Simulation summary

## rhombohedral Ti7Ni6 intermetallic in R-3m, +0.75% biaxial strain in the (0001) plane
DFT-r2SCAN results
DOS within ~0.4 eV of EF: 1.174 states/eV per atom
strain energy per atom: 1.425 meV atom⁻¹
average in-plane stress (tensile positive): 2.098 GPa

## Au3Cu in Pmmn, +1.6% biaxial strain in the (001) plane, other dimensions held
DFT-r2SCAN results
DOS within ~0.2 eV of EF: 0.299 states/eV per atom
strain energy per atom: 7.789 meV atom⁻¹
average in-plane stress (tensile positive): 4.528 GPa

## rhombohedral Sc8Ge4S in R-3m, at 5 GPa
mTASK results
remark: doubtful: the average over energy may be far from the value at the Fermi level itself, and can even change the other way
DOS within ~0.4 eV of EF: 0.732 states/eV per atom

## rhombohedral BeMg3S2Te2 in R3m
SG4 results
hole eff. mass (directional harmonic avg.): 0.428 m_0
Voigt–Reuss–Hill shear modulus: 16.42 GPa
modulus of elasticity (Hill average): 44.46 GPa
C11: 79.90 GPa
C12: 36.48 GPa

## rhombohedral RbSmO2 (rubidium samarium oxide) in R-3m, -0.75% uniaxial strain along [0001]
DFT-HSE06 results
magnetic moment per atom: 1.2 μB/atom

## triclinic BaSi7P10 in P1, -1.6% biaxial strain in the (001) plane
DFT-r2SCAN results
hole eff. mass (directional harmonic avg.): 1.020 m_0
strain energy per atom: 5.121 meV atom⁻¹
average in-plane stress (tensile positive): -2.483 GPa

## TaWRhNi5 in Amm2
DFT-HSE06 results
DOS within ~0.2 eV of EF: 0.316 states/eV per atom

## Sr2Pt4AgSb3 in P-4m2
DFT-PBEsol results
theoretical Eg: 0.0 eV

## Co3Pd2Fe3 in P3m1, on the lattice of Co3Pd2Ge3
r2SCAN+rVV10 results
magnetic moment per atom: 2.0 μB/atom

## rhombohedral Ag3TaSeTe3 in R3m
DFT-PBEsol results
remark: without LO-TO splitting
highest-frequency Γ mode without LO–TO splitting: 295 cm⁻¹

## orthorhombic ordered Hg0.5Zn0.5SnSb2 in Aem2
DFT-PBEsol results
heat of formation: 0.0 eV atom⁻¹

## tetragonal Ba2OTe in P4/nmm, -2% biaxial strain in the (001) plane
DFT-PBEsol results
hole eff. mass (directional harmonic avg.): 0.425 m_0
median photon energy of the optical transitions: 5.238 eV
strain energy per atom: 8.784 meV atom⁻¹
average in-plane stress (tensile positive): -2.276 GPa

## tetragonal Pb2CdSnS4 (lead cadmium tin sulfide) in I4/mmm
WC results
DOS within ~0.4 eV of EF: 0.067 states/eV per atom

## tetragonal ordered NiS0.5Se0.5 in P-4m2, on the lattice of Pt2SSe
DFT-r2SCAN results
remark: doubtful
highest spin magnetic moment among all atomic sites: 0.428 Bohr magnetons

## tetragonal ZrMnGe (zirconium manganese germanide) in I4/mmm
PBEsol+DMFT results
largest long-lived d-shell local moment in the paramagnetic state: 2.029 Bohr magnetons
largest instantaneous d-shell moment m_inst: 2.705 Bohr magnetons

## tetragonal Ca2TaCo4Si3 (calcium tantalum cobalt silicide) in P-4m2
MS2 results
DOS within ~0.2 eV of EF: 0.665 states/eV per atom